DFT results

Compound  Space group  Method  Remark  Formation energy [eV atom⁻¹]
Cr1 Ir6 Ta1  P4/mmm  DFT-PBEsol  -  -0.42
ordered Hg0.5Mg0.5S0.75Te0.25  Cm  DFT-r2SCAN  -  -0.79
Ba2 Mn1 O6 S1  P4/mmm  DFT-r2SCAN  not the ground state  -1.97
P1 Pd1 Ru1  F-43m  DFT-r2SCAN  -  -0.53